Relaxed structures from a DFT study of the aqueous cleavage of the Si-H bond of Si(OH)-H on an edge of a ten-atom cage cut from silicon and capped with H, as on a (100) face (a cluster model of silicon) by NH2O⁻; 3 further explicit waters

They can include metastable forms and fragments. Learned potentials proposed many of the starting structures.

The reactants' complex (24 H, 1 N, 5 O and 10 Si atoms, charge -1, singlet), relaxed in B3LYP-D4 in a continuum of water:
40
pbc="F F F"
O -0.7 1.879 0.192
Si 0.443 1.119 -0.66
H 1.283 2.066 -1.467
Si -0.441 -0.43 -2.208
Si 1.284 -1.418 -3.46
Si 2.756 -2.574 -2.046
Si 1.579 -4.238 -0.883
Si -0.153 -3.262 0.365
Si -1.593 -2.167 -1.131
Si 0.789 -1.749 1.893
Si 1.938 -0.06 0.738
Si 3.663 -1.067 -0.495
O 0.112 3.683 1.9
N -1.015 4.419 2.378
O -2.775 3.231 -0.846
O -2.541 0.66 1.631
O -3.538 3.26 1.947
H -0.872 4.51 3.388
H -1.379 0.248 -3.155
H 0.719 -2.362 -4.466
H 2.042 -0.375 -4.209
H 3.848 -3.2 -2.849
H 2.51 -4.972 0.021
H 1.014 -5.227 -1.845
H -0.895 -4.331 1.098
H -2.078 -3.16 -2.132
H -2.788 -1.65 -0.41
H 1.71 -2.492 2.8
H -0.283 -1.158 2.744
H 2.549 0.865 1.743
H 4.602 -1.789 0.41
H 4.453 -0.028 -1.215
H -0.251 2.995 1.256
H -0.921 5.368 2.001
H -3.236 3.363 0.007
H -1.967 2.724 -0.561
H -1.796 1.058 1.087
H -2.107 0.261 2.399
H -2.656 3.697 2.106
H -3.31 2.304 1.932

The products' complex (24 H, 1 N, 5 O and 10 Si atoms, charge -1, singlet), relaxed in B3LYP-D4 in a continuum of water:
40
pbc="F F F"
O 0.214 -0.369 2.378
Si 0.5 0.346 0.983
H 2.378 1.781 4.55
Si 1.992 -0.858 -0.399
Si 0.992 -2.893 -1.002
Si -1.01 -2.489 -2.157
Si -0.536 -1.249 -4.093
Si 0.476 0.789 -3.516
Si 2.466 0.343 -2.356
Si -0.992 2.01 -2.152
Si -1.494 0.792 -0.213
Si -2.479 -1.25 -0.81
O 1.347 1.82 1.083
N 0.644 2.897 1.735
O -1.687 2.629 3.399
O 1.505 -2.552 3.111
O -2.121 -0.158 3.512
H 1.017 -1.726 2.815
H 3.269 -1.143 0.322
H 1.903 -3.698 -1.864
H 0.708 -3.702 0.219
H -1.641 -3.787 -2.543
H -1.796 -0.993 -4.848
H 0.37 -2.027 -4.985
H 0.776 1.561 -4.758
H 3.384 -0.425 -3.244
H 3.145 1.626 -2.018
H -0.357 3.307 -1.779
H -2.224 2.329 -2.929
H -2.483 1.564 0.595
H -3.755 -1.04 -1.553
H -2.806 -2.029 0.418
H 0.54 3.617 1.013
H 1.319 3.273 2.407
H -0.91 2.662 2.79
H -1.916 1.674 3.451
H 1.975 1.351 4.069
H 1.294 -3.214 2.436
H -2.777 -0.483 2.878
H -1.227 -0.285 3.054

An intermediate (24 H, 1 N, 5 O and 10 Si atoms, charge -1, singlet), relaxed in B3LYP-D4 in a continuum of water:
40
pbc="F F F"
O -2.459 0.757 1.159
Si -1.189 1.289 0.145
H -0.696 2.708 0.143
Si 0.37 0.904 2.073
Si 0.923 -1.232 2.877
Si 1.847 -2.464 1.111
Si 3.864 -1.472 0.438
Si 3.473 0.762 -0.166
Si 2.47 1.871 1.639
Si 1.967 0.766 -1.961
Si -0.107 -0.175 -1.372
Si 0.339 -2.375 -0.683
O -2.355 1.888 -1.13
N -3.289 0.948 -1.677
O -1.232 3.296 -3.151
O -3.749 -1.752 -0.913
O -2.9 -1.858 1.811
H -3.34 0.889 0.77
H -0.106 1.649 3.294
H -0.286 -1.968 3.358
H 1.881 -1.227 4.024
H 2.097 -3.887 1.49
H 4.855 -1.533 1.551
H 4.448 -2.224 -0.71
H 4.761 1.4 -0.574
H 3.409 1.84 2.801
H 2.326 3.312 1.266
H 2.563 0.012 -3.104
H 1.762 2.166 -2.44
H -0.842 -0.3 -2.671
H -0.914 -3.087 -0.305
H 0.918 -3.121 -1.84
H -4.19 1.436 -1.688
H -3.03 0.834 -2.664
H -0.282 3.113 -3.109
H -1.617 2.791 -2.387
H -3.539 -0.802 -1.102
H -3.448 -1.891 0.009
H -2.619 -0.921 1.676
H -2.084 -2.341 2.012

A reactant or product on its own (17 H, 1 N, 2 O and 10 Si atoms, singlet), relaxed in B3LYP-D4 in a continuum of water:
30
pbc="F F F"
N 0.892 3.944 0.188
O 1.287 2.721 0.86
Si 1.502 1.422 -0.181
O 2.836 1.624 -1.149
Si 1.694 -0.363 1.332
Si -0.229 -0.314 2.677
Si -2.14 -0.483 1.323
Si -2.058 -2.527 0.171
Si -0.143 -2.605 -1.186
Si 1.779 -2.384 0.144
Si -0.229 -0.843 -2.733
Si -0.339 1.218 -1.615
Si -2.232 1.278 -0.23
H 0.07 4.259 0.713
H 1.637 4.61 0.415
H 3.717 1.596 -0.743
H 2.921 -0.198 2.165
H -0.263 0.951 3.46
H -0.215 -1.45 3.64
H -3.359 -0.446 2.183
H -2.032 -3.652 1.147
H -3.274 -2.683 -0.675
H -0.096 -3.907 -1.914
H 2.994 -2.416 -0.716
H 1.865 -3.524 1.099
H 0.978 -0.877 -3.605
H -1.426 -1.006 -3.606
H -0.377 2.325 -2.611
H -2.287 2.583 0.486
H -3.474 1.148 -1.041
